GGA-PBEsol run on amorphous InGaZnO₄ slab bearing 6.9 OH per square nanometer of surface, band of the O-H stretch of hydrogen-bonded OH bonded to Ga (one mode per cell) at the reacting site after the step O-H* + Si(OEt)4 → O-Si(OEt)3* + EtOH, cell covering 1.2 square nanometres (remark: one small patch, and a learned potential made the glass; the product may have lower forms) finished: average length of the stretching bonds = 0.988 Å
r2SCAN+rVV10 run on α-cristobalite SiO2(101) with 4.9 single silanols per nm², band of the O-H stretch of hydrogen-bonded OH bonded to Si (the higher in wavenumber of 2 such; one mode per cell) at the reacting site after the step Hf-O-H* + AlMe3 → Hf-O-AlMe2* + CH4 (earlier: HfCl4 binds at O-H and loses Cl as HCl, then H2O replaces the grafted group's Cl with OH, releasing HCl (three times)), 1.6 nm² cell (remark: the product may have lower forms) finished: average length of the stretching bonds = 0.974 Å, Cartesian force constant of the bonded pair projected onto the bond axis = 43.5 eV/Å², H-bond contact distance between H and O = 1.94 Å
GGA-PBEsol run on bare β-Si3N4(0001), band of the N-C stretch of CH3 bonded to N (mixed with the C-C stretch of CH3 bonded to C; the lower in wavenumber of 2 such; one mode per cell) at the reacting site after the step Hf(NEtMe)4 → Hf(NEtMe)3* + NEtMe*, 1.5 nm² cell (remark: the product may have lower forms) finished: average length of the stretching bonds = 1.487 Å
rev-vdW-DF2 run on Ru(0001), with a quarter layer of O in hcp hollows (2×2), band of the antisymmetric C-H stretch of CH3 bonded to Si (6 modes per cell) at the reacting site after the step SiMe3(NMe2) → SiMe3* + NMe2*, 1.0 nm² cell (remark: the product may have lower forms) finished: average length of the stretching bonds = 1.103 Å
GGA-PBEsol run on Si(100)-p(2×2) (clean, buckled dimers), band of the symmetric Hf-Cl stretch of Cl bonded to Hf (one mode per cell) at the reacting site after the step HfCl3* → HfCl2* + Cl* (earlier: HfCl4 dissociates at its bond to Cl), cell covering 1.2 square nanometres (remark: the product may have lower forms) finished: average length of the stretching bonds = 2.290 Å
GGA-PBEsol run on (-111)-oriented monoclinic HfO₂ with a bare surface, band of the antisymmetric Hf-O stretch of O bonded to three Hf and Mo (one mode per cell) at the reacting site after the step MoCl5 → MoCl4* + Cl*, cell covering 1.3 square nanometres (remark: the product may have lower forms) finished: average length of the stretching bonds = 2.129 Å
r2SCAN+rVV10 run on fluorinated α-Al2O3(0001), with 15.3 bridging F per nm², band of the Al-F stretch of F bonded to two Al (mixed with the symmetric Al-F stretch of F bonded to two Al; motion of the slab's own bonds; 20 modes per cell), cell covering 1.4 square nanometres finished: average length of the stretching bonds = 1.759 Å, Cartesian force constant of the bonded pair projected onto the bond axis = 12.6 eV/Å², share of the assigned vibration in the band = 71 %